Calculated properties

According to r2SCAN, an O atom (bonded to 3 In at 2.08 to 2.26 Å) in amorphous In-Ga-Zn oxide (In:Ga:Zn = 3:2:1) (defect-free, quenched sample 7) (remark: such values missed their lab check; a learned potential made the glass) has a ¹⁷O quadrupole coupling constant (C_Q) of 5.64 MHz and a quadrupolar asymmetry parameter ηQ of 0.09.

At the r2SCAN level, a Si dopant on a Hf site adjacent to a N dopant on an O site in HfZrO4 (Pc, monoclinic) (polar orthorhombic phase, Hf and Zr in alternate (001) planes, charge +3, on the O site with 2 Hf at 2.04 to 2.13 Å and 1 Zr at 2.17 Å) shows a Q_O (Bader, single atom at r = 2.9 Å from the defect centre) of -1.31 e, a Q_O (Bader, single atom at r = 3.2 Å from the defect centre) of -1.32 e, a Q_Zr (Bader, single atom at r = 3.3 Å from the defect centre) of 2.65 e, a Q_Hf (Bader, single atom at r = 3.3 Å from the defect centre) of 2.63 e, a Q_O (Bader, single atom at r = 3.5 Å from the defect centre) of -1.34 e and a Q_Zr (Bader, single atom at r = 3.5 Å from the defect centre) of 2.69 e.

At the PBEsol on HSE06 geometries level, an O vacancy (charge +2; 3.5 Å into the amorphous HfO2 from the SiO2/HfO2 interface nearest the channel's upper face; nearest its centre are O at 1.3 Å, Hf at 2.0 Å and Hf at 2.0 Å) in a stack of HfO2/SiO2 gate stack on Si(110) (remark: atoms' shifts narrowly missed their lab check; one small model of the interface; includes a wider rearrangement of the stack; atoms move off their sites; the defect has rebonded away from its first site) shows an initial-state Hf 4f BE with the defect minus that without it, for one atom 3.4 Å from the defect center of 0.76 eV, an initial-state O 1s BE with the defect minus that without it, for one atom 3.4 Å from the defect center of 0.19 eV, a defect-induced initial-state O 1s binding-energy shift for one atom 3.5 Å from the defect center (lower-valued of 2 site types at that distance) of 0.28 eV, an initial-state O 1s BE shift due to the defect for the atom with the higher of 2 distinct values 3.5 Å from its center of 0.50 eV and an initial-state O 1s BE with the defect minus that without it, for one atom 3.6 Å from the defect center of 0.53 eV.

According to RPBE, an individual W ad-atom on W(110) whose topmost layer has one in four atoms replaced by Au (remark: the same calculation in r2SCAN+rVV10 missed its lab check on metal adatoms; the added element's arrangement is assumed) has an adatom binding energy relative to the free atom (negative = bound) of -6.369 eV.

According to HISS, an O vacancy near the interface of orthorhombic HfO2(100) on amorphous Al2O3 (0.1 Å into the amorphous Al2O3 from interface 2, at a site bonded to 2 Al + 2 Hf) (remark: one site in one model; shallow levels aren't counted; a lower structure may be missing) has a stable charge q for EF at the VBM of orthorhombic HfO2 of 2 e and a stable charge state (EF at CBM of orthorhombic HfO2) of -2 e.

At the HSE06 level, a Nb dopant on a Hf site adjacent to a Lu dopant on a Hf site in monoclinic HfO2 (charge -1, spin 1/2, about C1 symmetry, nucleus: Hf with 7 O at 2.06 to 2.25 Å, 3.44 Å from the atom with the most spin) (remark: hardly checked against measurements for such a metal; the isotropic part lacks core polarization) shows a ¹⁷⁷Hf HFC principal value Aii (lowest in magnitude) of 7.24 MHz, a hafnium-177 hyperfine interaction tensor eigenvalue with the middle absolute value of 7.65 MHz and a hafnium-177 hyperfine interaction tensor eigenvalue farthest from zero of 7.88 MHz.

At the rev-vdW-DF2 with HSE06 band edges level, Cd on Ga's site in alpha-Ga2O3 (R-3c) (with the pure elements as reservoirs) (remark: not checked against measurements) shows a formation energy with the Fermi level at midgap of 3.75 eV and a favored charge state for the Fermi level at the gap center of -1 e.

According to HSE06, the V_Ga(H)_3 defect near the interface of an Al2O3 overlayer on GaN(0001) (0.8 Å into the GaN from interface 1, the Ga face, (0001), of GaN against Al2O3) (remark: one site in one model) has a total spin magnetisation in charge state +1 of 1 Bohr magnetons and a largest Hirshfeld atomic magnetic moment, on N, in charge state +1 of 0.75 Bohr magnetons.

According to transition-state theory with Eckart tunneling on ωB97M-V//ωB97X-D3(BJ), the gas-phase formation of Sn(NH2)4 and CH4 from Sn(CH3)(NH2)3 and NH3 by protonolysis (remark: this method missed its lab check on rates) has a log10 k at 100 °C (high-pressure limit, k in cm³ molecule⁻¹ s⁻¹) of -35.3, a log10 k at 200 °C (high-pressure limit, k in cm³ molecule⁻¹ s⁻¹) of -31.0, a log10 k at 300 °C (high-pressure limit, k in cm³ molecule⁻¹ s⁻¹) of -28.1 and a log10 k at 400 °C (high-pressure limit, k in cm³ molecule⁻¹ s⁻¹) of -26.0.

According to harmonic transition-state theory on r2SCAN+rVV10//rev-vdW-DF2, the reaction CH3OH* → CH2OH* + H* on Mo(110) precovered with 1.1 PhMe per nm² (1.75 nm² cell) (remark: the same calculation in rev-vdW-DF2 missed its lab check on clean surfaces' barriers) has a log10 of the forward rate constant in s⁻¹ at 200 °C of 6.0, a log10 of the forward rate constant in s⁻¹ at 300 °C of 7.0, a log10 of the forward rate constant in s⁻¹ at 400 °C of 7.7 and a log10(k_rev/s⁻¹) at 300 °C, per site at unit coverages of 1.8.

At the PBEsol ΔSCF on HSE06 geometries level, a Si atom (bonded to 1 H at 1.52 Å, 1 O at 1.65 Å and 2 Si at 2.33 to 2.34 Å; bonded to the added H; 1.3 Å into the Si from the interface) at a regular Si-Si bond with added H and OH (charge 0; 1.0 Å into the Si from the interface) in a stack of nitrided SiO2/Si(001) (remark: atoms' shifts narrowly missed their lab check; one small model of the interface; the frozen core made Si's shifts 12% too large in test molecules) shows a Si 2p core-level binding-energy shift ΔEB from the average peak position inside the pristine silicon of 1.05 eV, an initial-state (IS) core-level shift ΔEIS of Si 2p, with the mean binding energy inside the defect-free silicon taken as zero of 0.62 eV and a Si 2p BE shift due to core-hole screening, relative to the mean line inside the Si in the absence of the defect of 0.43 eV.

According to r2SCAN, CoSi2 (Fm-3m) (fluorite-type structure, in shear on (111) along [1-10], other stresses relaxed) (remark: this method missed its lab check; in r2SCAN an instability sets in before the peak) has a τ_ideal (true shear stress, first peak) of 21.5 GPa and a normalized ideal shear strength τ_max/G of 0.346.

According to PBEsol, the band of the antisymmetric N-H stretch of NH2 bonded to Si (the lower in wavenumber of 2 such; one mode per cell) at the reacting site before the step N-H* + Hf(NMe2)4 → N-Hf(NMe2)3* + HNMe2 on amorphous Si3N4 surface carrying 4.3 × 10¹⁴ NH2/cm² and 4.3 × 10¹⁴ NH/cm² (1.2 nm² cell) (remark: one small patch, and a learned potential made the glass) has a mean bond length ⟨r⟩ of the stretching bonds of 1.023 Å.

At the G0W0@ωB97X-D3(BJ)//ωB97X-D3(BJ) level, gaseous HfCl4(thf) (name: tetrachloro(tetrahydrofuran)hafnium) (remark: not checked against measurements) shows a binding energy of occupied level 7 counted down from the HOMO, degenerate levels counted once of 12.5 eV, a binding energy of occupied level 8 counted down from the HOMO, degenerate levels counted once of 12.9 eV, a binding energy of occupied level 9 counted down from the HOMO, degenerate levels counted once of 13.2 eV, a binding energy of occupied level 10 counted down from the HOMO, degenerate levels counted once of 13.4 eV, a binding energy of occupied level 11 counted down from the HOMO, degenerate levels counted once of 13.5 eV and a binding energy of occupied level 12 counted down from the HOMO, degenerate levels counted once of 13.8 eV.

According to optB88-vdW//rev-vdW-DF2, the bond-breaking step that turns adsorbed COH into adsorbed CO plus hydrogen adatom on Si/Ti-terminated Ti5Si3(0001) (remark: not checked against measurements; the program warned about an electronic state) has a ΔrE for separately adsorbed species of -2.07 eV.

At the r2SCAN level, an O atom (bonded to 2 Ga and 1 Zn; 2.77 Å from the defect) at an O vacancy holding one H (charge +1; as H on metal; the missing O was bonded to 3 Ga; nearest metals Ga at 1.8 Å, Ga at 1.9 Å, Ga at 2.9 Å, Ga at 3.5 Å and Zn at 3.5 Å) in amorphous Ga-Zn mixed oxide with a molar Ga-to-Zn ratio of 2:1 (remark: such values missed their lab check; a learned potential made the glass) shows a ¹⁷O quadrupole coupling constant (C_Q) of 4.87 MHz and a quadrupolar asymmetry parameter ηQ of 0.32.

At the level of a collision-limit estimate on ωB97M(2)//PBE0-D3(BJ), the gas-phase reaction Zr(iPr)(OMe)3 → Zr(OMe)3 + iPr (remark: not checked against measurements) shows an upper limit of log10 k∞ (k∞ in s⁻¹) at 400 °C of -0.3.

At the RPBE+D4 level, interstitial B at the coincidence interface of tetragonal MoSi2(110) with two sheets of graphene (one solute atom per 0.71 nm², matched at 4:13 surface cells, rotated by 13.9°, graphene strained by 2.1% and 1.8%) (remark: not checked against measurements; an idealized interface, with no sites tried inside the graphene) shows a minimum segregation energy over all sites, referenced to an interstitial site in bulk MoSi2 (negative = attractive) of -1.37 eV.

At the r2SCAN level, an O atom (bonded to 4 In; to 3 In without the defect; 3.03 Å from the defect) at an O vacancy (charge +2; the missing O was bonded to 3 In; nearest metals In at 1.9 Å, In at 2.0 Å, In at 2.2 Å, In at 3.7 Å and In at 3.9 Å) in amorphous In-Zn mixed oxide with a molar In-to-Zn ratio of 5:1 (remark: such values missed their lab check; a learned potential made the glass) shows a ¹⁷O quadrupole coupling constant (C_Q) of 1.53 MHz and a quadrupolar asymmetry parameter ηQ of 0.74.

According to HSE06, the N interstitial adjacent to a Ti dopant on a Si site in 4H-SiC (4H polytype, charge +2, spin 1/2, on the quasi-cubic site of Si, about Cs symmetry, nucleus: Si with 1 N at 1.83 Å and 3 C at 1.83 to 1.88 Å, 1.83 Å from the atom with the most spin) (remark: the isotropic part lacks core polarization) has an isotropic part of the ²⁹Si hyperfine tensor of 12.1 MHz and an axial component b of the ²⁹Si hyperfine tensor (A∥ = a + 2b) of 0.19 MHz.

According to harmonic transition-state theory on r2SCAN+rVV10//rev-vdW-DF2, the surface step Ni(acac)2* + O* → Ni(acac)* + CH3C(O)2CHC(CH3)O* on the nickel (111) surface (acac: acetylacetonate) (remark: the same calculation in rev-vdW-DF2 missed its lab check on barriers) has a log10(k_rev/s⁻¹) at 300 °C, per site at unit coverages of 9.4.

At the rev-vdW-DF2 level, the band of the rock of CH3 bonded to C (mixed with the wag of CH2 bonded to C and Zn; the 2nd highest in wavenumber of 4 such; one mode per cell) at the reacting site after the step ZnEt2 → ZnEt* + Et* on bare ruthenium (0001) substrate (1.0 nm² cell) (remark: such values missed their lab check in r2SCAN+rVV10; the product may have lower forms) shows a ν̃_harm of 1110 1/cm.

At the r2SCAN+rVV10 level, W_4 cluster on the clean m-ZrO2(-111) surface (unreacted with the surface) (remark: this method missed its lab check) shows an energy of the heaped or upright form relative to the flat-lying form of 0.18 eV.

According to r2SCAN+rVV10 + spin-orbit coupling, adjacent substitutional hafnium (on the tungsten site) and oxygen (on the selenium site) in free-standing monolayer 2H-WSe2 (remark: such values missed their lab check) has an ε(0/−1) − Ev of 0.38 eV, an Ec − ε(0/−1) of 1.03 eV, an ε(0/-1) vs. vacuum of -4.71 eV, an ε(−1/−2) − Ev of 1.33 eV, an Ec − ε(−1/−2) of 0.08 eV and an ε(-1/-2) vs. vacuum of -3.76 eV.

At the PBEsol on HSE06 geometries level, a vacant O site adjacent to a Zn dopant on a Sn site in tetragonal rutile SnO2 (charge +1, spin 1/2, about Cs symmetry, nucleus: Sn with 5 O at 1.95 to 2.04 Å, 3.93 Å from the atom with the most spin) shows an integrated spin magnetization in the atom's Voronoi volume of 0.000 electrons.

At the r2SCAN level, a vacant O site adjacent to a Hf dopant on an Al site in rhombohedral LaAlO3 (R-3c, rhombohedral) (in its lowest form at each charge) (remark: not checked against measurements) shows an ε(+1/0) − Ev of 4.16 eV.

According to harmonic transition-state theory on RPBE//rev-vdW-DF2, SiH2I2(ads) → SiH2I(ads) + I(ads) over Si-precovered (14.4 per nm²) Ru/Si-terminated RuSi(110) of the CsCl type (0.97 nm² cell) (remark: the surface itself rearranges) has a log10(k_rev/s⁻¹) at 300 °C, per site at unit coverages of -1.1.

At the r2SCAN ΔSCF on HSE06 geometries level, an O atom (bonded to 1 H at 1.01 Å, 1 Al at 1.82 Å and 1 Zr at 2.41 Å; bonded to the added H; 1.0 Å into the amorphous Al2O3 from the interface) at interstitial H (charge +1; 1.8 Å into the amorphous Al2O3 from the interface) in a stack of amorphous ZrO2 on amorphous Al2O3 (remark: atoms' shifts narrowly missed their lab check; one small model of the interface) shows an O 1s core-level shift relative to the same atom in the defect-free structure of 1.58 eV.

According to HSE06 on r2SCAN geometries, an O atom (bonded to 2 In, 1 Ga and 1 Zn; to 1 In, 1 Ga and 1 Zn without the defect; 3.44 Å from the defect) at an O vacancy with one H 2.1 Å away (charge -1; as H on metal; the missing O was bonded to 3 In; the metals nearest to the vacant site are In at 1.8 Å, In at 2.1 Å, In at 2.5 Å, In at 3.7 Å and In at 3.7 Å) in amorphous mixed oxide of indium, gallium and zinc in the atomic proportions 3:1:2 (remark: such values missed their lab check; a learned potential made the glass; the structure isn't a minimum in HSE06; it may ionize in a larger cell; metals trap two of the electrons, and in HSE06 such forms are almost never as stable as charge +1) has a ¹⁷O quadrupole coupling constant (C_Q) of -2.97 MHz.

At the optB88-vdW//rev-vdW-DF2 level, SiH2CH3 on the Si-terminated (10-12) surface of NbSi2 precovered with 5.2 I/nm² (1.53 nm² cell) (remark: the same calculation in rev-vdW-DF2 missed its lab check on clean surfaces; the layer rearranges into a higher form than its reference, and a lower one may exist) shows a formation energy taking CH4(g), SiH4(g) and H2(g) as reference states of -0.27 eV and a weakening of adsorption relative to the clean surface (positive if weaker) of 0.37 eV.

According to transition-state theory on r2SCAN+rVV10, a lone Na ad-atom on Al(100) (remark: this method missed its lab check on barriers; only a scale, as the barrier is under 3 kT) has a hopping rate per path in the easiest direction at 400 °C of 2.2e+11 s⁻¹.

At the DLPNO-CCSD(T)/CBS//B3LYP-D4 plus ωB97M-V/SMD solvation level, the Si(SiH3)3-H + CH3COOOH reaction (Si-H oxidation in water, cluster model of Si) (3 further explicit waters, etchant at 1 mol/L, one-step oxidation) (remark: this method missed its lab check; another saddle is lower in this method) shows a Gibbs energy of activation at 25 °C taken as the largest increase from the reactants or any preceding minimum of 141.4 kJ mol⁻¹ and a log10 of the per-bond transition state theory rate in s⁻¹ at 25 °C in 1 M etchant of -12.0.